formula & case & theory & remark & result \\
\hline
near-interface Si vacancy at nitrided SiO$_2$ on the polar faces of 4H-SiC & 5.8 Å into the 4H-SiC from interface 1, the Si face, (0001), of 4H-SiC against nitrided SiO2, at a site bonded to 4 C & r2SCAN & one site in one model; shallow levels aren't counted; the defect moves or rebonds away from this site; includes a wider rearrangement of the stack & thermodynamically stable charge state with E$_F$ at the 4H-SiC valence band maximum 2 e; lowest-formation-energy charge state at the 4H-SiC conduction band minimum -2 e \\
protonolysis of SiH(CH$_3$)$_2$(N(CH$_3$)$_2$) by H$_2$ in the gas phase, yielding SiH$_2$(CH$_3$)(N(CH$_3$)$_2$) and CH$_4$ & - & transition-state theory with Eckart tunneling on ωB97M-V//ωB97X-D3(BJ) & this method missed its lab check on rates & high-pressure-limit log₁₀(reaction efficiency per collision) at 100 °C -41.4; high-pressure-limit log₁₀(reaction efficiency per collision) at 200 °C -33.7; high-pressure-limit log₁₀(reaction efficiency per collision) at 300 °C -28.6; high-pressure-limit log₁₀(reaction efficiency per collision) at 400 °C -25.0 \\